DFT results

| Crystal | Case | Functional | Average Sn–host bond length in the topmost atomic layer [Å] | d_mean of the Sn–host bonds, Sn in the 2nd atomic layer [Å] | Mean distance from Sn in the third atomic layer to its bonded host neighbours [Å] | Fourth-layer mean Sn–host bond length [Å] | Mean Sn-host bond distance (Sn in the 6th atomic layer) [Å] |
|---|---|---|---|---|---|---|---|
| clean InSb(110) | neutral Sn atom on In's site, 1.80 nm² cell | r²SCAN+rVV10 | 2.85 | 2.90 | 2.89 | 2.90 | 2.90 |